Simulation summary

| Compound | Functional | Valence band offset (In₀.₀₆₂₅Al₀.₉₃₇₅As₀.₆₈₇₅Sb₀.₃₁₂₅ relative to Hg₀.₀₆₂₅Zn₀.₉₃₇₅S₀.₁₂₅Te₀.₈₇₅) [eV] | Theoretical bandgap of In₀.₀₆₂₅Al₀.₉₃₇₅As₀.₆₈₇₅Sb₀.₃₁₂₅ [eV] | Theoretical bandgap of Hg₀.₀₆₂₅Zn₀.₉₃₇₅S₀.₁₂₅Te₀.₈₇₅ [eV] |
|---|---|---|---|---|
| junction between In₀.₀₆₂₅Al₀.₉₃₇₅As₀.₆₈₇₅Sb₀.₃₁₂₅ and Hg₀.₀₆₂₅Zn₀.₉₃₇₅S₀.₁₂₅Te₀.₈₇₅, pseudomorphic on CdS₀.₆₂₅Se₀.₃₇₅(110) | HSE06 + spin-orbit coupling | 0.044 | 1.549 | 1.706 |